DFT results

When the reaction GeH4(g) → GeH3* + H* (dissociative adsorption; GeH3 goes to the N atom and H to the Al atom) at two bonded surface atoms (bare Al and bare N) on clean AlN(11-20) slab (periodic cell with a 1.07 nm² cross section) is calculated with r2SCAN+rVV10 (remark: charges from the smooth valence density), the total Bader charge of the incoming gas-phase atoms at the transition state is -0.20 e and the total atomic charge from Bader analysis of the atoms that came from the gas, products adsorbed is -0.31 e. When halite-structure MgO with 1 Ti at Mg sites plus 1 Mg vacancy, 16 formula units per cell (space group I4/mmm, lowest-energy configuration sampled, fully relaxed at zero pressure) is calculated with HSE06 on r2SCAN+rVV10 geometries (remark: not checked against measurements), the theoretical bandgap energy is 5.01 eV. When the P knock-on in cubic InP (F-43m, #216) (4-fold coordinated by In, 144 atoms in the cell, 0 K, knock-on direction ≈3° from [111] and 68° from an outward bond vector, In atom 4.4 Å ahead and 2.2 Å off that line, one run with recoil energy 9.09 eV) is calculated with HSE06 on r2SCAN geometries (remark: not checked against measurements), the maximum potential energy along the trajectory relative to the perfect crystal is 8.54 eV. We ran RPBE-D3//r2SCAN+rVV10 on PH3 on bare Si(111)-(2×2) featuring adatoms and rest atoms (0.65 intact molecules per nm²) (remark: the same calculation in r2SCAN+rVV10 missed its lab check; the gap nearly closes, so it's sensitive to the cell and method) and found that its energy of adsorption, negative when adsorption is favorable is -0.41 eV. When the band of the rock of CH3 bonded to three Mo (mixed with the torsion of CH3 bonded to three Mo; the lower in wavenumber of 2 such; one mode per cell) at the reacting site after the step AlMe3 → AlMe2* + Me* on bare (110)-oriented Mo (lateral cell size 1.1 nm²) is calculated with r2SCAN+rVV10 (remark: such values missed their lab check in r2SCAN+rVV10; the product may have lower forms), the harmonic wavenumber is 469 1/cm and the ω_harm (D in place of H) is 336 1/cm. We ran DD-PBE0 on HSE06 geometries on La on Zr's site next to a vacancy of O in HfZrO4 (Pc) (polar orthorhombic phase, Hf and Zr in alternate (001) planes, charge 0, spin 1/2, on the O site with 1 Hf and 2 Zr at a mean 2.11 Å, about C1 symmetry, nucleus: O with 2 Zr at 2.13 to 2.27 Å and 2 Hf at 2.14 to 2.17 Å, 2.17 Å from the atom with the most spin) and found that its ¹⁷O hyperfine coupling (Axx + Ayy + Azz)/3 is -9.71 MHz, its anisotropic ¹⁷O hyperfine coupling constant b (A∥ = a + 2b) is -1.07 MHz, its quadrupolar coupling constant χ of oxygen-17 is -1.49 MHz and its spin-up minus spin-down electron count in the atom's Voronoi cell is 0.008 electrons. When a surface O atom (bonded to 2 Al, and to C of the adsorbate; 0.2 Å above the adsorbate-free surface's top heavy atom) beside intact adsorbed COS on bare α-Al2O3(0001) (coverage 0.73 per nm²) is calculated with PBEsol ΔSCF on r2SCAN+rVV10 geometries (remark: its lab check passed, but had no case like this), the O 1s BE (vs. E_vac of the adsorbate-free surface, one-point calibration to experiment) is 538.23 eV and the binding energy offset of the oxygen 1s photoemission peak from the substrate's own peak is 2.77 eV. We ran LAK on r2SCAN geometries on an O atom (bonded to 1 Ga and 2 Zn; 3.36 Å from the defect) at an O vacancy holding one H (charge -1; as H on metal; the missing O was bonded to 4 Zn; nearest metals Zn at 1.6 Å, Zn at 1.8 Å, Zn at 1.8 Å, Zn at 2.5 Å and Zn at 3.4 Å) in non-crystalline Ga-Zn oxide of metal composition Ga:Zn = 1:5 (remark: such values missed their lab check; a learned potential made the glass; metals trap two of the electrons, and in HSE06 such forms are almost never as stable as charge +1) and found that its C_Q(¹⁷O) is 4.02 MHz. We ran DD-r2SCAN on a pair made of a phosphorus dopant on a germanium site and a silicon vacancy (P_Ge–V_Si) in zinc blende SiGe (F-43m, #216) (ordered alloy, total magnetic moment 2 μB for q = -1 and 1 μB for q = -2) (remark: the spin is unsure; such values missed their lab check) and found that its Franck–Condon shift dFC in charge state -1, from the geometry of charge state -2 is 0.16 eV, its S (q = -1, from the q = -2 geometry) is 11, its accepting-mode phonon energy ħΩ for charge state -1, along the -1/-2 configuration coordinate is 14 meV, its Franck–Condon shift dFC in charge state -2, from the geometry of charge state -1 is 0.15 eV, its S (q = -2, from the q = -1 geometry) is 11 and its accepting-mode phonon energy ħΩ for charge state -2, along the -1/-2 configuration coordinate is 14 meV. We ran RPBE on r2SCAN+rVV10 geometries on the Al/o-HfO2/Al stack in short circuit ((001)-oriented Pca2_1 film, (111)-oriented metal) (thickness 8 cation planes, fcc-Al strained in plane to the ferroelectric, atomically sharp interfaces, monodomain, polarization with respect to the cubic fluorite phase) (remark: the same calculation in r2SCAN+rVV10 missed its lab check; the electrode is strained by up to 7.3%; includes any change in the interface's bonding) and found that its change in electron barrier height on polarisation reversal (pointing away from the electrode minus towards it) is -0.19 eV. We ran PBEsol on rescaled r2SCAN geometries on a substrate-free layer, 3.11 nm thick, parallel to the (110) plane of tetragonal Al2Cu (I4/mcm, #140) (29-layer slab, Al-terminated on both sides, outermost Al–Al interlayer spacing 1.35 Å before relaxation, ordered H adlayer on the top surface at 4.9 atoms/nm², transport along [001] at 300 K) (remark: not checked against measurements) and found that its ballistic conductance per unit width for a Fermi level shift of -0.2 eV is 29.0 G₀/nm, its ballistic conductance per unit width for a Fermi level shift of -0.1 eV is 31.2 G₀/nm, its ballistic conductance per unit width for a Fermi level shift of +0.1 eV is 29.3 G₀/nm and its ballistic conductance per unit width for a Fermi level shift of +0.2 eV is 28.5 G₀/nm. When the decomposition of surface-bound CH2CH to surface-bound CH2C and hydrogen adatom on Rh(100) is calculated with optB88-vdW//rev-vdW-DF2 (remark: not checked against measurements), the reaction energy for separately adsorbed reactants and products is -0.32 eV. When an ordered monolayer of the phosphonic acid C18H39O3P (R-PO(OH)2 → RPO3* + H2, R = octadecyl) on unmodified NiAl (110) surface (surface density 3.46 molecules per nm², 2 in each cell) is calculated with BEEF-vdW on rev-vdW-DF2 geometries (remark: this kind of calculation missed its lab check; such changes were mostly too negative; the molecules pull a cation off the surface, and may etch it), the change in work function after coating (Δφ) is -1.60 eV. We ran HISS on an interstitial O2 molecule in amorphous Ga-Zn oxide (Ga:Zn = 5:1) (at a site beside a void where it rests at charge 0 as a triplet O2 molecule, with O bonded to no metal, and O bonded to no metal) (remark: a learned potential made the glass; not checked against measurements, and a related check on crystals missed; one site in one model) and found that its effective correlation energy U_eff is 0.08 eV. When Si-O bond breaking by H2F3⁻(aq) in SiO2 modeled as a Si(OH)2F-OSi(OH)3 cluster (plus 3 explicit H2O, etchant conc. 1 M, proceeding associatively) is calculated with B3LYP-D4/C-PCM (remark: this method missed its lab check), the G(top) − G(bottom) at 25 °C for the two points that set the ωB97M-V barrier is 51.3 kJ mol⁻¹. We ran r2SCAN meta-GGA on the As_Al substitutional defect near the Al2O3/In0.5Ga0.5As(001) interface (cation-terminated In0.5Ga0.5As face) (3.2 Å into the amorphous Al2O3 from interface 1, the upper cation-terminated (001) face of In0.5Ga0.5As against Al2O3, at a site bonded to 4 O) (remark: one site in one model; shallow levels aren't counted) and found that its charge state stable throughout the band gap of In0.5Ga0.5As is 0.00 e.